We ran r2SCAN on r2SCAN+rVV10 geometries on a Co atom (bonded to 2 C, and to 4 Co of the surface) of intact adsorbed CoCp2 on bare Co(0001) (coverage 1.19 per nm²) (remark: partly dissociated, with a bond stretched by over 18%; at best metastable, as a reacted form is lower) and found that its Bader charge on Co in the ground state is 0.44 e, its net Bader charge of the core-ionized cobalt atom, core-hole charge included is 0.25 e, its m_spin at the Co site (ground state) is 1.96 Bohr magnetons, its Co local magnetic moment (spin part, with core hole) is 0.53 Bohr magnetons and its extra electrons in the adsorbate's Bader volumes with the core hole relative to the ground state (overestimate of charge transfer) is 1.10.